First-principles data

## tin monoxide in Pca2₁, #29, -1.5% uniaxial strain along [100]
LAK results
hole mass (harmonic mean over directions): 0.851 m_e
median energy of the optical transitions: 4.647 eV

## intermetallic YCoZn₄ in F-43m, #216, at 10 GPa
r2SCAN results
hole mass (harmonic mean over directions): 0.224 m_e

## LuSbO₄ in P2/c, #13
r2SCAN results
remark: doubtful
hole mass (harmonic mean over directions): 2.764 m_e

## SrMgO₄ (strontium magnesium oxide) in C2, #5
r2SCAN results
hole mass (harmonic mean over directions): 1.831 m_e
median energy of the optical transitions: 10.15 eV

## PbSn₄O₉ (lead tin oxide) in C2, #5
PBEsol results
hole mass (harmonic mean over directions): 1.847 m_e

## C₁₀H₁₀F₆IN₂P in C2/m, #12
LDA results
hole mass (harmonic mean over directions): 1.645 m_e

## W₂MoSe₃STe₂ in P1, #1, P1 order with 46% unlike pairs
r2SCAN+D3(BJ) results
hole mass (harmonic mean over directions): 0.935 m_e
energy relative to the Cm order with 42% unlike pairs: 4.952 meV/atom

## ordered In₀.₅Ga₀.₅P in P3m1, #156, -0.75% biaxial strain in the (0001) plane
PBEsol results
hole mass (harmonic mean over directions): 0.197 m_e
energy relative to the unstrained cell: 1.294 meV/atom
mean in-plane stress, positive in tension: -1.248 GPa

## Cd₃Pb₂Se₃TeS in Cm, #8
BEEF-vdW results
hole mass (harmonic mean over directions): 0.661 m_e

## calcium ferrite-type CaAl₂O₄ in Pnma, #62, at 16 GPa
GLLB-SC results
hole mass (harmonic mean over directions): 1.607 m_e

## Y₂NiZnO₆ (yttrium nickel zinc oxide) in C2/m, #12
r2SCAN results
hole mass (harmonic mean over directions): 1.107 m_e

## C₁₄H₁₄I₆Sn in Cc, #9, at 3 GPa
r2SCAN results
remark: doubtful
hole mass (harmonic mean over directions): 0.970 m_e